Simulation summary

We ran r²SCAN on a Zn atom (bonded to 4 O; 2.63 Å from the defect) at an O vacancy holding one H (charge +1; as H on metal; the missing O was bonded to 1 In, 1 Ga and 2 Zn; nearest metals Ga at 1.9 Å, Zn at 2.0 Å, In at 2.1 Å, Zn at 2.6 Å and Ga at 3.5 Å) in amorphous phase of InGaZnO4 (270 K/ps quench) (remark: not checked against measurements; a learned potential made the glass; without the cell's charged background, about 0.2 eV higher per unit of positive charge; with the core hole its sign may differ) and found that its Zn 1s binding energy shift in the initial-state approximation, relative to the Zn mean in the pristine film is 0.14 eV and its initial-state Zn 1s core-level binding energy shift relative to the same atom in the defect-free structure is 0.26 eV.